Relaxed structures from a DFT study of the reaction H2* → 2 H* on Ir(211) precovered with 14.6 F per nm²

They can include metastable forms and reference structures, such as a clean host or a free molecule. Learned potentials proposed many of the starting structures, and made any amorphous part.

A slab (F16Ir72), relaxed in rev-vdW-DF2 with the first 36 atoms held:
88
Lattice="10.5678 0 0 -2.1136 10.3543 0 0 0 22.5" pbc="T T F"
Ir 9.511 0.863 6
Ir 7.397 2.589 6
Ir 5.284 4.314 6
Ir 3.17 6.04 6
Ir 1.057 7.766 6
Ir -1.057 9.492 6
Ir 3.523 0 6.788
Ir 1.409 1.726 6.788
Ir -0.705 3.451 6.788
Ir 7.75 5.177 6.788
Ir 5.636 6.903 6.788
Ir 3.523 8.629 6.788
Ir 5.988 0.863 7.575
Ir 3.875 2.589 7.575
Ir 1.761 4.314 7.575
Ir -0.352 6.04 7.575
Ir 8.102 7.766 7.575
Ir 5.988 9.492 7.575
Ir 0 0 8.363
Ir 8.454 1.726 8.363
Ir 6.341 3.451 8.363
Ir 4.227 5.177 8.363
Ir 2.114 6.903 8.363
Ir 0 8.629 8.363
Ir 2.466 0.863 9.151
Ir 0.352 2.589 9.151
Ir 8.806 4.314 9.151
Ir 6.693 6.04 9.151
Ir 4.579 7.766 9.151
Ir 2.466 9.492 9.151
Ir 7.045 0 9.938
Ir 4.932 1.726 9.938
Ir 2.818 3.451 9.938
Ir 0.705 5.177 9.938
Ir -1.409 6.903 9.938
Ir 7.045 8.629 9.938
Ir 9.508 0.842 10.697
Ir 7.37 2.585 10.705
Ir 5.265 4.294 10.733
Ir 3.148 6.015 10.729
Ir 1.041 7.746 10.73
Ir -1.073 9.464 10.735
Ir 1.411 1.7 11.474
Ir 9.831 3.432 11.467
Ir 7.735 5.167 11.512
Ir 5.633 6.895 11.5
Ir 3.515 8.614 11.503
Ir 1.404 10.343 11.501
Ir 5.993 0.861 12.32
Ir 1.766 4.328 12.33
Ir -0.353 6.02 12.345
Ir 5.987 9.497 12.316
Ir 3.864 2.607 12.354
Ir 8.119 7.76 12.351
Ir 0.024 0.048 13.047
Ir 8.447 1.704 13.03
Ir 6.38 3.485 13.045
Ir 2.152 6.951 13.045
Ir 4.272 5.242 13.052
Ir 0.047 8.677 13.056
Ir 0.32 2.581 13.737
Ir 2.467 0.884 13.796
Ir 8.822 4.258 13.8
Ir 6.715 6.069 13.808
Ir 4.611 7.795 13.789
Ir 2.487 9.521 13.793
Ir 7.081 0.042 14.585
Ir 4.885 1.637 14.599
Ir 2.648 3.335 14.621
Ir 0.595 5.013 14.604
Ir 9.093 6.748 14.624
Ir 6.984 8.605 14.602
F 6.097 3.234 15.099
F 3.951 4.899 15.078
F 1.876 6.595 15.078
F -0.214 8.331 15.093
F 8.202 10.229 15.14
F 2.121 0.453 15.639
F 8.536 3.644 15.62
F 6.358 5.654 15.645
F 4.272 7.42 15.636
F 2.202 9.115 15.645
F 6.047 0.845 16.186
F 3.765 2.441 16.165
F -0.505 5.846 16.226
F 8.001 7.681 16.168
F 5.922 9.519 16.198
F 1.572 4.079 16.255
